Computed values

Formula, Case, Method, Remark, Lower limit of log_10[R_uptake(Mo(110))/R_uptake(Si3N4)] at 550 °C, "Maximum log10 ratio of uptake rates, Mo(110) over Si3N4, at 550 °C (upper bound)"
pristine Mo(110) compared with an amorphous Si3N4 surface carrying 4.3 NH2 and 4.3 NH groups per nm², "initial uptake of MoCl5 after the inhibitor benzenethiol (100 Pa; a full layer wherever it stays), P_prec = 10 Pa", transition-state theory on rev-vdW-DF2//r2SCAN+rVV10 (no better than guessing on published processes), "this method missed its lab check on sticking probabilities; first steps on ideal surfaces, not a film's selectivity; one patch of a glass that a learned potential made; the limits are for a further step that takes 1 s or no time; the slab has a lower form; this approach missed its lab check on selectivity; uptake on Mo(110) may be too high; uptake on Si3N4 may be too high", 11.3, 18.8